Computed values

DFT-r2SCAN run on orthorhombic UTlSbO₆ in Imma, No. 74 finished: hole mass along the b-axis = 1.4 m0, m_h* (∥ a) = 2.7 m0, m_h* along c = 4.9 m0
DFT-r2SCAN run on CrFe2Ir in I4/mmm finished: elastic tensor component C11 = 222 GPa, elastic tensor component C12 = 138 GPa, elastic tensor component C13 = 154 GPa, elastic tensor component C33 = 257 GPa, elastic tensor component C44 = 120 GPa, elastic tensor component C66 = 127 GPa
DFT-r2SCAN run on V2NiAl in P4/mmm finished: V_zz at the V nucleus = 1.30 ×10²¹ V/m², vanadium electric field gradient (EFG) asymmetry parameter = 1, size of the V NMR quadrupolar coupling C_Q = 1.63 MHz, highest-frequency V NQR line = 0.312 MHz, V_zz at the Ni nucleus = -3.18 ×10²¹ V/m², nickel electric field gradient (EFG) asymmetry parameter = 0.00
DFT-r2SCAN run on cubic LiK₇Si₈ in Pa3̄, No. 205 finished: volume = 30 Å^3/atom
DFT-r2SCAN run on Sc4Co2Pt in R-3m finished: V_zz at the Co nucleus = -0.46 ×10²¹ V/m², cobalt electric field gradient (EFG) asymmetry parameter = 0.02, size of the Co NMR quadrupolar coupling C_Q = 4.64 MHz, highest-frequency Co NQR line = 0.994 MHz
DFT-r2SCAN run on orthorhombic Co₂ThSiC in Cmcm, No. 63 finished: size of the Co NMR quadrupolar coupling C_Q = 28.7 MHz, highest-frequency Co NQR line = 6.13 MHz, V_zz at the Si nucleus = 1.22 ×10²¹ V/m², silicon electric field gradient (EFG) asymmetry parameter = 0.93, V_zz at the C nucleus = -1.97 ×10²¹ V/m², carbon electric field gradient (EFG) asymmetry parameter = 0.61
DFT-r2SCAN run on tetragonal Au₄RhMg₅ in P4/mmm, No. 123 finished: B_0 = 99 GPa
DFT-r2SCAN run on tetragonal Ni₂ZrMgSb₂ in I4̄2d, No. 122 finished: energy above hull (E_hull) = 0.0 meV/atom, energy of cohesion = 4.32 eV per atom, calculated density = 7.05 g cm⁻³, formation energy with SOC = -0.688 eV per atom